Simulation summary

When the (11-20) surface of Co2NiAl4 (R3m) (5.4 Å film) is calculated with EAM (force field), the surface energy is 2.17 J/m2.

When ordered LaSi0.5Ge0.5 (P21/m, No. 11) is calculated with DFT-LDA (remark: doubtful: it includes the strain energy of another functional's geometry), the energy of mixing from LaGe and LaSi in the Cmcm structure is 8.657 meV/atom.